Computed values

With DFT (r2SCAN), we obtain for Zr2O (zirconium oxide) (space group P-31m) a cell volume per atom of 15.9 Å³/atom.
With r2SCAN+rVV10, we obtain for PtCr2O8 (platinum chromium oxide) (space group C2/m) a cell volume per atom of 12.5 Å³/atom.
Calculations on MnCoP2 (space group Pmc21) with DFT (r2SCAN) yield a cell volume per atom of 11.7 Å³/atom.
With DFT (r2SCAN), we obtain for UAl2Ge (uranium aluminum germanide) (space group P4/mmm) a cell volume per atom of 19.2 Å³/atom.
With r2SCAN+D4, we obtain for Al8C32PN15H32Br24 (space group P1) a cell volume per atom of 15.7 Å³/atom.
With rev-vdW-DF2, we obtain for BrScTe (space group Pmmn) a cell volume per atom of 30.1 Å³/atom.
With hybrid DFT (HSE06), we obtain for La2TaNbO8 (space group I-4m2) (no spin) a cell volume per atom of 16.5 Å³/atom.
With DFT (r2SCAN), we obtain for Sr2CuGeSi2 (space group Fmmm) a cell volume per atom of 23.0 Å³/atom.
Calculations on HfNbCu (space group P4/nmm) with DFT (r2SCAN) yield a cell volume per atom of 17.1 Å³/atom.
Calculations on double perovskite Ca2NbO6Sc with DFT (r2SCAN) yield a cell volume per atom of 12.2 Å³/atom.
Calculations on the Ca-Ni-Al compound Ca3Ni2Al9 (space group Immm) with r2SCAN+rVV10 yield a cell volume per atom of 18.5 Å³/atom.
With DFT (r2SCAN), we obtain for GeRb3S3 (space group C2/m) a cell volume per atom of 31.5 Å³/atom.